crystal & symmetry & system & observed & theory & remark & room-temperature resistivity [micro-ohm cm] \\
\hline
BaPt$_{2}$Ni & R$\bar{3}$m, #166 & - & - & PBEsol & - & 13 \\
CuAsTe & Pmn21 & - & - & PBEsol & - & 26 \\
SrPdCd4 & P-6m2 & on the lattice of SrPdAg4 & - & PBEsol & - & 14 \\
ScRhPt2 & P4/mmm & - & - & r²SCAN & - & 12 \\
NbTiMo4 & P3m1 & - & - & PBEsol & - & 8 \\
ZrPt$_{2}$Cu & I4/mmm, #139 & on the lattice of TiPt2Cu & - & r²SCAN & - & 7 \\
Ti2CuAs4 & P-4m2 & - & - & PBEsol & - & 36 \\
LaNi$_{4}$Si & Cmmm, #65 & - & - & PBEsol & - & 26 \\
TiV$_{3}$CN$_{3}$ & Pm$\bar{3}$m, #221 & - & - & PBEsol & doubtful & 47 \\
VMoN & P4/nmm, #129 & - & - & PBEsol & - & 63 \\
NiCuTe & P4/nmm, #129 & - & - & PBEsol & - & 24 \\
LaPt4Zn2 & I4/mmm & - & - & PBEsol & - & 29 \\
SrAgSi$_{3}$ & I4mm, #107 & - & - & r²SCAN & - & 25 \\
Ti$_{2}$GeSi & Pmma, #51 & - & - & PBEsol & - & 31 \\
W2V2Ge3Si5 & P4mm & - & - & r²SCAN & - & 18 \\
hexagonal vanadium disilicide & - & - & resistivity = 66 μΩ cm (hexagonal) & PBEsol & - & 48 \\
Co$_{2}$GaGe$_{2}$ & P$\bar{3}$m1, #164 & - & - & PBEsol & - & 12 \\
GeHf$_{2}$SiSb$_{2}$ & P$\bar{4}$m2, #115 & - & - & PBEsol & - & 19 \\
V2WGe2Si4 & C222 & - & - & PBEsol & - & 41 \\
Y2Sc2CAs2 & I4/mmm & - & - & r²SCAN & doubtful & 131 \\
TiWN & Imma, #74 & - & - & r²SCAN & - & 32 \\
HfW$_{2}$MoSi$_{4}$ & Pm, #6 & - & - & r²SCAN & - & 83 \\
SrCu$_{2}$Ga$_{3}$ & P6/mmm, #191 & - & - & r²SCAN & - & 12 \\
TiNbAl$_{2}$ & P4/mmm, #123 & - & - & r²SCAN & - & 18 \\
TiW$_{2}$Ru & Immm, #71 & - & - & r²SCAN & - & 11 \\
HfTaZrSi$_{6}$ & P2, #3 & on the lattice of HfTaVSi6 & - & PBEsol & - & 11 \\
TiIrCo2 & P4/mmm & - & - & PBEsol & - & 16 \\
TiMoRu$_{3}$Co$_{3}$ & P4mm, #99 & - & - & PBEsol & - & 30 \\
RhCuAl$_{2}$ & P4/mmm, #123 & - & - & PBEsol & - & 13 \\
CaYSn2 & Amm2 & - & - & PBEsol & - & 41 \\
Sc4PdAg3 & P4/mmm & - & - & r²SCAN & - & 20 \\
TiRhSi & P63/mmc & - & - & PBEsol & - & 23 \\